DFT results

When a 6-layer stack of BN in Ab Bc Ca Bc Ca Bc stacking (sites lettered from the bottom, anions in capitals) is calculated with rev-vdW-DF2 (remark: not checked against measurements), the spacing between the facing atomic planes of layers 1 and 2 (from the bottom) is 3.272 Å, the spacing between the facing atomic planes of layers 2 and 3 (from the bottom) is 3.261 Å, the spacing between the facing atomic planes of layers 3 and 4 (from the bottom) is 3.257 Å, the spacing between the facing atomic planes of layers 4 and 5 (from the bottom) is 3.258 Å and the spacing between the facing atomic planes of layers 5 and 6 (from the bottom) is 3.272 Å.

We ran DFT-LDA on a 5-layer stack of H-MoTe2 in AbA BcB CaC BcB AbA stacking (sites lettered from the bottom, anions in capitals) (remark: not checked against measurements) and found that its spacing between the facing atomic planes of layers 1 and 2 (from the bottom) is 3.331 Å, its spacing between the facing atomic planes of layers 2 and 3 (from the bottom) is 3.339 Å, its spacing between the facing atomic planes of layers 3 and 4 (from the bottom) is 3.339 Å and its spacing between the facing atomic planes of layers 4 and 5 (from the bottom) is 3.331 Å.

We ran rev-vdW-DF2 on a 6-layer stack of WSe2 in AbA BcB AbA BcB CaC AbA stacking (sites lettered from the bottom, anions in capitals) (remark: not checked against measurements; sensitive to the choice of valence shells) and found that its spacing between the facing atomic planes of layers 1 and 2 (from the bottom) is 3.181 Å, its spacing between the facing atomic planes of layers 2 and 3 (from the bottom) is 3.183 Å, its spacing between the facing atomic planes of layers 3 and 4 (from the bottom) is 3.185 Å, its spacing between the facing atomic planes of layers 4 and 5 (from the bottom) is 3.183 Å and its spacing between the facing atomic planes of layers 5 and 6 (from the bottom) is 3.183 Å.

We ran r2SCAN+rVV10 on a 4-layer GaS stack with AbbA BaaB AbbA BaaB stacking (sites lettered from the bottom, anions in capitals) and found that its spacing between the facing atomic planes of layers 1 and 2 (from the bottom) is 3.203 Å, its spacing between the facing atomic planes of layers 2 and 3 (from the bottom) is 3.197 Å and its spacing between the facing atomic planes of layers 3 and 4 (from the bottom) is 3.203 Å.